Simulation summary

amorphous InGaZnO4, O atom (bonded to 4 Zn; 2.90 Å from the defect) at interstitial H (charge -1; as H on metal; nearest metals Zn at 1.7 Å, In at 1.9 Å, Zn at 2.4 Å, In at 3.1 Å and Ga at 3.5 Å) | r2SCAN meta-GGA (remark: not checked against measurements; a learned potential made the glass; usually not the lowest form at this charge; without the cell's charged background, about 0.2 eV higher per unit of positive charge; with the core hole its sign may differ) | initial-state O 1s binding-energy shift (relative to its element's mean in the defect-free film): -0.09 eV | initial-state O 1s binding-energy shift (relative to the same atom without the defect): -0.19 eV